CrN4Nb2Ti (R3m) by HSE06 (remark: doubtful) => mean atomic volume 9.8 A^3/atom
CN4OZr6 (C2), +1.5% biaxial strain in the (001) plane by r2SCAN => mean atomic volume 12.5 A^3/atom